r2SCAN run on cubic potassium hexahydridosilicate [#225] finished: ρ_calc = 1.60 g/cm³, energy above the lowest-energy combination of other phases = -84 meV atom⁻¹, cohesive energy = 2.52 eV atom⁻¹
r2SCAN run on NbFe₂Au₇ [#12] finished: max. atomic moment = 3.25 Bohr magnetons, magnetisation μ_0M = 0.00 T, absolute spin polarisation at the Fermi level = 0.00 %, energy of the lowest non-ferromagnetic order relative to the ferromagnetic state = -78 meV per magnetic atom
HSE06 run on Na₇VO₆ [#198] finished: calculated E_g = 3.6 eV
r2SCAN run on MnTiN₂ [#186] finished: max. atomic moment = 3.44 Bohr magnetons, magnetisation μ_0M = 0.00 T, energy of the lowest non-ferromagnetic order relative to the ferromagnetic state = -477 meV per magnetic atom
r2SCAN+rVV10 run on RuPoBr₆ [#1] finished: ρ_calc = 5.11 g/cm³, energy above the lowest-energy combination of other phases = 40 meV atom⁻¹, cohesive energy = 2.67 eV atom⁻¹
r2SCAN+rVV10 run on RhVS₃ [#148] finished: max. atomic moment = 1.56 Bohr magnetons, magnetisation μ_0M = 0.28 T, absolute spin polarisation at the Fermi level = 87 %, energy of the lowest non-ferromagnetic order relative to the ferromagnetic state = 4 meV per magnetic atom
r2SCAN+rVV10 run on BiCuVO6 [P-1] finished: ρ_calc = 5.64 g/cm³, energy above the lowest-energy combination of other phases = 103 meV atom⁻¹, cohesive energy = 4.73 eV atom⁻¹
r2SCAN run on CaHg₃As₆O₁₈Br₂ [#1] finished: shear modulus G = 24 GPa, Young's modulus = 60 GPa